Computed values

Q: What does r2SCAN and r2SCAN+rVV10 give for cotunnite-type SnCl2 (Pnma)?
A: The static dielectric constant is 59.2.

Q: What does r2SCAN give for cesium difluorophosphate (Pnma, no. 62)?
A: The static dielectric constant is 4.5.

Task: estimate the r2SCAN and r2SCAN+rVV10 result for GaTe (R3m).
Answer: static dielectric constant 10.2
When GaTe (monoclinic, C2/m) is measured, the static permittivity is 9.66 (in the basal plane).

Q: What does r2SCAN give for C1 Ca1 Cs1 F1 O3 (P-62m, no. 189)?
A: The static dielectric constant is 6.6.

Task: estimate the r2SCAN result for Ba2 O5 Y2 (C2/m, no. 12).
Answer: static dielectric constant 16.6

Q: What does r2SCAN and r2SCAN+rVV10 give for KNdGeS4 (P21)?
A: The static dielectric constant is 9.5.

Q: What does r2SCAN+U and HSE06 give for KMnGa₂(PO₄)₃·2H₂O (C2/c, no. 15)?
A: The static dielectric constant is 8.5.

Task: estimate the r2SCAN result for Cd1 Li1 O4 P1 (Pna2₁, no. 33).
Answer: static dielectric constant 9.2

Q: What does r2SCAN and r2SCAN+rVV10 give for Ba1 Bi1 Na1 (P-62m, no. 189)?
A: The static dielectric constant is 16.9.

Q: What does r2SCAN give for Ba4Sn3O10 (I4/mmm)?
A: The static dielectric constant is 17.4.

Q: What does r2SCAN give for Ba1 Cu1 S2 Se1 Y1 (Cmcm, no. 63)?
A: The static dielectric constant is 14.8.

Task: estimate the r2SCAN result for anticotunnite lithium oxide.
Answer: static dielectric constant 13.1
In experiments on Li2O (Fm-3m), the static permittivity is 6 (at 7-15 GHz, before irradiation, microwave cavity perturbation).

Task: estimate the r2SCAN result for Ca4 Ge1 P4 (P4₂/nmc, no. 137).
Answer: static dielectric constant 16.4

Q: What does r2SCAN and r2SCAN+rVV10 give for Au3 Bi4 La3 (I-43d, no. 220)?
A: The static dielectric constant is 33.8.

Q: What does r2SCAN and HSE06 give for Cu2 F6 Sr1 (C2/m, no. 12)?
A: The static dielectric constant is 6.8.

Task: estimate the r2SCAN result for Ga2 Ge1 O4 (Ama2, no. 40).
Answer: static dielectric constant 9.1